Computed values

Task: estimate the harmonic transition-state theory on RPBE//rev-vdW-DF2 result for the formation of cyclo[C(CH2CH3)CCHCHCH]* and OH* from adsorbed ethylcyclopentadienyl and O* on Ru(10-15).
Answer: base-10 logarithm of the per-site forward rate constant in s⁻¹ at 200 °C and unit coverages -3.4, base-10 logarithm of the per-site forward rate constant in s⁻¹ at 300 °C and unit coverages -0.6, base-10 logarithm of the per-site forward rate constant in s⁻¹ at 400 °C and unit coverages 1.5 and 300 °C reverse rate constant per site at unit coverages, log10(k/s⁻¹) 4.1